When HfCl4 adsorbed on a full inhibitor layer of butylphosphonic acid (bound by BuPO3H2 + OH* → PC4H10O3* + H2O; 3.4 per nm²), less one molecule per cell, on amorphous MoO3 with 4.1 OH per nm² (a model of molybdenum's native oxide) (1.46 nm² cell, gas at 10 Pa) is calculated with transition-state theory on HSE06-D3(BJ)//r2SCAN+rVV10 (remark: not checked against measurements; one patch of a glass that a learned potential made; the reference layer relaxed to a lower form; with estimated vibrations), the common logarithm of the fraction of sites occupied by the intact molecule at equilibrium at 250 °C, disregarding reactions is -1.8.
We ran DFT-LDA on an α-In2Se3 homobilayer (both tetrahedrally coordinated sides at the interface) switching from AcBbA BcCaB to AcBbA CaAbC by interlayer sliding (-2% in-plane biaxial strain, sites labeled bottom to top, uppercase for anions and lowercase for cations) (remark: not checked against measurements; a layer's own planes slip at some shifts, so it may keep its form only by symmetry; a change to the β form may be easier than sliding) and found that its barrier height along the sliding path is 18.49 meV per unit cell and its energy barrier per unit area for interlayer sliding is 1.403 meV Å⁻².
When the elementary step W(CO)5* + * → W(CO)4* + CO* on tetragonal WSi2(112) with Si termination is calculated with rev-vdW-DF2 (remark: this method puts whole depositions too far uphill), the Δ_rE for separately adsorbed species is -0.48 eV.
We ran r2SCAN+rVV10 on a free-standing (110) film of 16 cation layers cut from monoclinic (P21/c) HfO2 (bare) (remark: not checked against measurements; the k-mesh can miss a band edge) and found that its electron affinity E_vac − E_C (bulk E_C, avg. of both faces) is 1.65 eV.